Calculated properties

formula, symmetry, system, functional, remark, result
protactinium iridium phosphide PaIr₂P₂, No. 164, -, r2SCAN meta-GGA, -, mass per unit volume 13.02 g/cm³; energy relative to competing phases 83 meV per atom; energy of cohesion 6.43 eV per atom; DOS at EF 0.39 per eV per atom
La₂GeI₂, No. 166, "temperature: 300, bands: hse06, carriers: holes, doping: 19", "strained cells' levels (r2SCAN, without spin-orbit coupling)", -, hole deformation potential Ξh 1.6 eV
Mg₂RhAl intermetallic, No. 216, -, "r2SCAN, for the best-conducting or the mean polarisation", above a zero of ε1 at 1.91 eV that is too damped to count, lowest plasmon excitation energy (polarization-averaged or polarized along the best-conducting direction) 14.01 eV
lanthanum platinum silicide LaPt₂Si₂, No. 129, -, r2SCAN meta-GGA, -, mass per unit volume 10.62 g/cm³; energy relative to competing phases -83 meV per atom; energy of cohesion 6.11 eV per atom; DOS at EF 0.49 per eV per atom
Cs2ThBr6, P-3m1, -, r2SCAN+rVV10, -, calculated bandgap energy 4.37 eV
Cd8Si25C25, P3m1, "wavelength: 450, thickness: 10", GGA-PBEsol, -, lowest plasma energy ħω_p over all polarisations 0.00 eV; ratio of the two largest principal plasma energies (smaller/larger) 1; reflectance (450 nm) 16 %; negative of the ratio of the real to the imaginary part of the permittivity at 450 nm 0.00; CIE 1976 lightness (L*) 71; colour coordinate a* -3
ZnSe₂O₅, No. 60, -, "r2SCAN with independent particles and HSE06's gap, at 589 nm", -, refractive-index anisotropy Δn at 589 nm (when below the direct energy gap) 0.087; refractive index n at 589 nm (below the direct band gap) 2.03
RbCdIn6, P4/mmm, -, r2SCAN+rVV10, -, E_form -0.16 eV per atom
NaLiBi₂ intermetallic, No. 123, -, "PET-OMAD, Reuss's bound at 300 K (on a structure that the potential relaxed and DFT didn't)", -, Reuss bulk modulus at 300 K from a machine-learning interatomic potential 30 GPa
PtSe, P42/mmc, -, r2SCAN meta-GGA, -, "fractional contribution of intermode tunnelling to κph at T = 300 K from the phonon Boltzmann equation in r2SCAN 0.0 %; r2SCAN Boltzmann-transport lattice thermal conductivity anisotropy (highest/lowest direction) at 300 K 1.14; lowest directional κL at 300 K (r2SCAN, phonon BTE) 35.04 W/(m·K); mean phonon Γ/ω at 300 K (r2SCAN BTE) 0.3 %; LTC in the direction of easiest heat flow at 300 K from the phonon Boltzmann equation at the r2SCAN level 39.89 W/(m·K); cutoff MFP giving half of the total lattice thermal conductivity at 300 K by the BTE with the r2SCAN meta-GGA 181.5 nm"
Li₄SeBr₂, No. 160, -, "r2SCAN, of the electrons alone", -, birefringence 0.025; refractive index n 1.780
KSbSe₂, No. 15, -, derived from perturbation theory for the dielectric response (r2SCAN), -, maximum principal refractive index n_max 3.01; mean Born dynamical charge on Sb 2.86 e
Lu₂O₂S, No. 164, "temperature: 300, carriers: holes, doping: 19", r2SCAN meta-GGA, -, relative contribution of polar optical phonons to hole scattering in the pure crystal at 300 K 82 %; hole deformation potential Ξh 3.7 eV; ε_inf specified in the AMSET settings 4.9; zero-frequency dielectric constant ε(0) given to AMSET 13.7; ħω_po 54 meV; P-wave modulus (AMSET input) 235 GPa
rubidium zinc telluride Rb₆ZnTe₄, No. 186, -, r2SCAN+rVV10, -, dh 14.7 pC/N; minimum principal strain per unit electric field along the polar axis -19.2 pC/N; maximum shear-mode piezoelectric charge coefficient 55.7 pC/N; maximum thickness-shear mode (TSM) coupling k² 15.3 %
dolomite-type BaSn(BO₃)₂, -, -, r2SCAN+rVV10, without LO-TO splitting, highest optical phonon frequency at Γ 1244 cm⁻¹
Nb₃Bi₂ intermetallic, No. 139, -, r2SCAN meta-GGA, -, mass per unit volume 9.60 g/cm³; energy relative to competing phases -20 meV per atom; energy of cohesion 4.84 eV per atom; DOS at EF 0.55 per eV per atom